r2SCAN+rVV10 gives rhombohedral Ca1 Ge2 P2 in R-3m, no. 166 a cell volume per atom of 20.4 Å³ per atom.
r²SCAN predicts that monoclinic TaS3 in P21/m has a lowest principal plasma energy of 0.33 eV, a second-largest principal plasma energy ħω_p as a fraction of the largest of 0.19, a flat-surface solar absorptance of 66 %, a daylight transmittance at a film thickness of 10 nm of 45 %, a plasmonic FOM (−Re ε/Im ε) at 633 nm of 0.00 and a reflectivity at 633 nm of 31 %.
HSE06+D3 predicts that SnONH in C2/m has a cell volume per atom of 11.0 Å³ per atom.
Boltzmann equation in PET-MAD, on a structure that the potential relaxed and DFT didn't predicts that monoclinic In2 S2 Te3 in C2/m, no. 12 (temperature: 300) has a mean LTC at 300 K (phonon Boltzmann equation, machine-learned force field) of 2.41 W/m-K, a BTE-calculated κ<sub>latt</sub> in the direction of easiest heat flow at 300 K (ML interatomic potential) of 6.09 W/m-K, a Boltzmann-transport lattice thermal conductivity κ<sub>l</sub> along the poorest-conducting direction at 300 K from a machine-learned force field of 0.35 W/m-K, a ratio of largest to smallest principal lattice thermal conductivity at 300 K from the phonon Boltzmann equation with a machine-learnt potential of 17.37, a mean phonon thermal conductivity κ<sub>ph</sub> at 300 K for isotopically pure material (Boltzmann transport, machine-learned force field) of 2.44 W/m-K and a mean relative phonon linewidth at 300 K (BTE, machine-learning potential) of 2.50 %.
r²SCAN predicts that Sr2SiO4 in Pnma has a density of 3.96 g/cm^3, an energy above the convex hull of competing phases of 52 meV atom⁻¹ and an energy of cohesion of 6.03 eV atom⁻¹. In the lab, Sr2SiO4 (Pnma) shows a density of 4.506 g/cm³ (orthorhombic).
r²SCAN gives the (121) face of orthorhombic Be8 Si3 in Ibam, no. 72 a γ<sub>surf</sub> of 0.37 J/m^2.
r²SCAN gives KSc2Te4 in P2/m a density of 4.25 g/cm^3, an energy above the convex hull of competing phases of 53 meV atom⁻¹, an energy of cohesion of 3.88 eV atom⁻¹ and a D(E<sub>F</sub>) of 0.26 per eV per atom.
r²SCAN predicts that rhombohedral Ag1 S2 Sc1 in R-3m, no. 166 has a net magnetization of 0.00 Bohr magnetons per atom.
TASK gives monoclinic Cd1 Mg1 P4 in Pc, no. 7 a calculated VBM–CBM gap of 2.12 eV.
r2SCAN+rVV10 gives orthorhombic As4 Cd1 Ga2 Ge1 in P222<sub>1</sub>, no. 17 a shear modulus G of 38 GPa and a Young's modulus of 95 GPa.
AMSET without the carriers' screening of phonons (r2SCAN's bands fitted to HSE06's, with spin-orbit coupling) gives AgAuSiSe3 in Cc an AMSET electron drift mobility at T = 600 K of 18 cm2/V·s, a maximum n-type power factor at 600 K (AMSET) of 11.5 μW/(cm K²), an n-type Seebeck coefficient S (10¹⁹ cm⁻³, 600 K, AMSET) of -424 μV/K, a ZT at optimal n-type doping (T = 600 K, assumed κ<sub>L</sub>) of 0.55, a μ<sub>e</sub> (AMSET, 600 K, second-best axis) of 17 cm2/V·s and a Fröhlich scattering rate for electrons in the pristine material at 600 K of 124.2 per ps.
Boltzmann equation in r2SCAN+U predicts that CdZnMn2O4 in I-4 (temperature: 300, grain: 50) has a mean fractional linewidth ⟨Γ/ω⟩ at T = 300 K from the r2SCAN+U phonon Boltzmann equation of 1.12 % and an off-diagonal share of the phonon thermal conductivity at 300 K in an r2SCAN+U BTE calculation of 1.99 %.
r2SCAN+rVV10 gives trigonal As1 Sb1 Se1 Te2 in P3m1, no. 156 a density of 6.07 g/cm^3, an energy above the convex hull of competing phases of 14 meV atom⁻¹ and an energy of cohesion of 2.82 eV atom⁻¹.
AMSET without the carriers' screening of phonons (r2SCAN's bands fitted to HSE06's, with spin-orbit coupling) predicts that Cd2AuGaTe4 in I-4 (temperature: 600, bands: hse06, carriers: holes, doping: 19) has an AMSET-predicted Seebeck coefficient α at n<sub>h</sub> = 10¹⁹ cm⁻³ and T = 600 K of 355 μV/K, a maximum p-type power factor at 600 K from AMSET of 15.1 μW/(cm K²), a maximum p-type power factor along the best axis at 600 K from AMSET of 15.3 μW/(cm K²), a best-to-worst-axis S²σ ratio at 600 K from AMSET, at the hole concentration that maximises the best-axis S²σ of 1.0 and a peak p-type ZT at 600 K with an assumed lattice thermal conductivity of 0.60.
r²SCAN gives orthorhombic Sb3 Se6 Y1 in Pmn2<sub>1</sub>, no. 31 a bulk modulus K of 24 GPa.
Boltzmann equation in the hybrid HSE06 gives Rb3ScTe3 in C2/m (temperature: 300) a HSE06-BTE ⟨κ<sub>l</sub>⟩ at 300 K of 0.31 W/m-K, a min. principal κ<sub>L</sub> (300 K, BTE, HSE06) of 0.27 W/m-K, a ratio of κ<sub>L</sub> along the most conductive direction to that along the least conductive at 300 K (Boltzmann transport, HSE06) of 1.48, a mean fractional phonon linewidth ⟨Γ/ω⟩ at T = 300 K from HSE06 of 7.3 % and a HSE06 coherence fraction κ<sub>C</sub>/(κ<sub>P</sub> + κ<sub>C</sub>) at 300 K of 32 %.
r2SCAN+U gives triclinic Cu1 O4 Pb1 Si1 Tl1 in P-1, no. 2 a bulk modulus K of 24 GPa.
HSE06 gives rhombohedral Al6 Mo1 O12 in R-3, no. 148 a calculated direct band gap of 3.70 eV, a calculated fundamental gap including spin–orbit effects of 3.42 eV, a density of 4.46 g/cm^3 and an energy above the convex hull of competing phases of 79 meV atom⁻¹.
r²SCAN gives orthorhombic Co6 Fe1 Ga5 in Cmmm, no. 65 a shear modulus G of 95 GPa and a Young's modulus of 243 GPa.
r2SCAN, for the best-conducting or the mean polarisation gives orthorhombic In5 O12 Sn2 Zn1 in I2<sub>1</sub>2<sub>1</sub>2<sub>1</sub>, no. 24 a photon energy at which the interband ε<sub>2</sub> reaches 1 for the best-conducting or the mean polarization of 4.46 eV and a lowest plasmon energy (best-conducting or mean polarization) of 1.46 eV.
BSE on r2SCAN gives triclinic Cs1 F8 O1 P1 in P-1, no. 2 an O K-edge linear dichroism of 24.29 Mb and a Bethe-Salpeter exciton binding energy E<sub>b</sub> of the first O 1s absorption peak of 9.1 eV.
r2SCAN+rVV10 predicts that the (100) surface of MgCd3Sb8 in C222 has a γ<sub>surf</sub> of 0.45 J/m^2.
r2SCAN+U predicts that monoclinic Mg3 O6 W1 in Pc, no. 7 has a formation energy of -2.72 eV atom⁻¹.
r²SCAN gives ZrTi6N7 in R-3 (spin-orbit: if heavy) an α²F-weighted log-average phonon energy from r2SCAN, including any correction for SOC of 32.9 meV, a clean-limit London penetration depth (r2SCAN, with any spin-orbit correction) of 48 nm, a coherence length ξ of the defect-free superconductor from r2SCAN, with any correction for spin-orbit interaction of 88 nm, a r2SCAN pairing gap variation over the Fermi surface, with spin-orbit correction if any of 32 %, a product λ⟨ω²⟩ of EPC constant and mean square phonon frequency in r2SCAN, with any SOC correction of 998 meV² and a superconducting thermodynamic critical field B<sub>c</sub> at T = 0 K of 60 mT.